First-principles data

r²SCAN+D3(BJ) gives WNbS₂Se₂ (P-6m2) a heat of formation of -0.93 eV/atom.

DFT-PBEsol predicts that CaFI (P4/nmm) has a heat of formation of -2.92 eV/atom.

RPA@PBEsol predicts that Pd₂CoAu (P4/mmm) (remark: doubtful: it includes the strain energy of another functional's geometry) has a heat of formation of -0.05 eV/atom.

DFT (LDA) gives HfTiAuCu (P4mm) a heat of formation of -0.35 eV/atom.

rSCAN predicts that SnGe₂STe₂ (P3m1) (remark: doubtful: it includes the strain energy of another functional's geometry) has a heat of formation of -0.15 eV/atom.

DFT-r2SCAN predicts that Y5Co4Cu (P4/mmm) has a heat of formation of -0.15 eV/atom.

r²SCAN+D4+SOC predicts that KAcTe₂ (P6₃/mmc) has a heat of formation of -1.75 eV/atom.

AM05 predicts that YSc₂GaN₄ (Pmmm) (remark: doubtful: it includes the strain energy of another functional's geometry) has a heat of formation of -1.36 eV/atom.

PET-MAD-S 1.6 (machine-learned potential) gives InGa3AsSb3 (P3m1) a heat of formation of -0.23 eV/atom.

MS-PBEl predicts that CaLa₂Ir (R-3m) has a heat of formation of -0.41 eV/atom.

LAK gives LaAg3Si2 (Cmmm) (remark: doubtful: it includes the strain energy of another functional's geometry) a heat of formation of -0.01 eV/atom.

TPSS predicts that NbMoAgAl5 (Pmm2) (remark: doubtful: it includes the strain energy of another functional's geometry) has a heat of formation of -0.27 eV/atom.

SCAN+rVV10 predicts that TiSi₂C₃ (Imm2) has a heat of formation of -0.21 eV/atom.

RPA@r²SCAN predicts that LiBeP (P-6m2) has a heat of formation of -0.59 eV/atom.

LAK predicts that CdLa₂PbO₆ (R3) (remark: doubtful: it includes the strain energy of another functional's geometry) has a heat of formation of -2.52 eV/atom.

PET-OMAD-S (machine-learned potential) gives AlIn₆GaN₈ (P3m1) a heat of formation of -0.21 eV/atom.